DFT results

r2SCAN+rVV10//rev-vdW-DF2 run on the reaction H2O* + I* → HI* + OH* on Si-terminated TaSi2(10-12) (remark: the same calculation in rev-vdW-DF2 missed its lab check; the surface itself rearranges) finished: E_TS − E_IS, with the reactants adsorbed separately as the initial state = 0.87 eV
RPBE-D3//r2SCAN+rVV10 run on AlMe2Cl/Si(111):H with one H on every top Si atom, 0.87 intact molecules per nm² (remark: not checked against measurements; counts from the monomer, though the vapour can be largely dimers) finished: electronic adsorption energy ΔE_ads, exothermic negative = -0.45 eV
r2SCAN+rVV10 run on polar orthorhombic (Pca21) HfO2 with Al on 6.25% of the cation sites, Ce on 3.12% of the cation sites and compensating vacancies on 1.56% of the O sites, stress-free, one quasi-random Hf29Al2CeO63 cell, uniform polarization reversal through the tetragonal structure (remark: this method missed its lab check; the tetragonal structure is distorted; real films switch at far lower fields) finished: E_c,int from the path's maximum slope, forward direction = 13.7 MV/cm, intrinsic switching field from the maximum slope of the energy path, backward = 10.9 MV/cm
r2SCAN run on the fcc Cu(111) / about 20 Å of melt-quenched TaN / fcc Cu(111) junction, the lowest in energy of 3 small samples, listed from the bottom up, close-packed rows parallel, the two leads aligned (remark: this method missed its lab check; a learned potential made the glass) finished: lowest unrelaxed work of separation among the cuts = 2.66 J m⁻², relaxed W_sep at the weakest rigid cut = 1.78 J m⁻², rigid work of adhesion of the bottom Cu/TaN interface = 2.66 J m⁻², unrelaxed work of separation of the TaN/upper Cu interface = 3.27 J m⁻²
r2SCAN run on Zr-doped wurtzite AlN with Zr on 6.25% of cation sites and charge-compensating vacancies on 2.08% of cation sites, zero pressure, one Al44Zr3N48 SQS finished: longitudinal wave velocity along the c axis at constant electric displacement = 10.20 km s⁻¹
PBEsol (partly with r2SCAN force constants) + T-matrix and Boltzmann transport run on sapphire (Al2O3), N_i center, q = -3, n_def = 1 × 10²⁰ cm⁻³, no scattering by free carriers (remark: the same calculation in r2SCAN missed its lab check on dopants that give free carriers; the defect's scattering is probably a little low) finished: 300 K lattice thermal conductivity k_⊥c = 27.0 W/(m K), lattice thermal conductivity along the c axis at 300 K = 26.7 W/(m K)
r2SCAN + spin-orbit coupling run on orthorhombic B6 Ta5 [Cmmm], r2SCAN-relaxed structure, a < c < b finished: ⟨v_F⟩ = 6.86 ×10⁵ m/s
RPBE//rev-vdW-DF2 run on SiClF2 adsorbed on the NiSi (010) facet terminated by nickel and silicon (b axis shortest, c axis longest) (remark: the same calculation in rev-vdW-DF2 missed its lab check) finished: E_form using HF, SiH4, HCl and H2 gases as references = -3.18 eV
rev-vdW-DF2//r2SCAN+rVV10 run on OH-terminated α-cristobalite SiO2(101), 4.9 single SiOH/nm², reaction O-Hf(C5H5)(NMe2)2* + H → O-Hf(C5H5)(NMe2)* + HNMe2 (ligand's removal by a hydrogen atom; following O-H* + HfCp(NMe2)3 → O-Hf(C5H5)(NMe2)2* + HNMe2; the grafted Hf is bonded to one O of the surface), periodic surface cell, 1.63 nm² (remark: not checked against measurements) finished: reaction energy ΔE, separated reactants → separated products, at the most favorable site found = -0.31 eV
LAK on r2SCAN geometries run on amorphous In-Zn oxide (In:Zn = 1:1), In atom (bonded to 5 O at 2.07 to 2.33 Å), defect-free, quenched sample 3 (remark: such values missed their lab check, which had only other elements; a learned potential made the glass) finished: ¹¹⁵In quadrupole coupling C_Q (eQV_zz/h) = 236 MHz
r2SCAN+rVV10 run on isolated Cu adatom at an Bi-alloyed B-type step edge on Cu(111) (Bi in alternate edge sites) (remark: this method missed its lab check on barriers; the adatom is metastable, as it's lower once it enters or rearranges the surface; it may sink or react before it hops; the added element's arrangement is assumed) finished: terrace hopping barrier, upper terrace = 0.072 eV, E_hop for descent over the step (from the upper edge) = 1.211 eV, ES barrier for descent by hopping, E_saddle(step) − E_saddle(terrace) = 1.138 eV, exchange barrier for interlayer transport down the step, measured from the upper-edge site = 0.272 eV, ΔE_ES for the exchange mechanism, E_TS(descent) − E_TS(terrace) = 0.199 eV
optB88-vdW//rev-vdW-DF2 run on BF2(ads) → BF(ads) + F(ads) on the Rh(111) surface (remark: not checked against measurements) finished: ΔE_rxn (species adsorbed separately) = 0.53 eV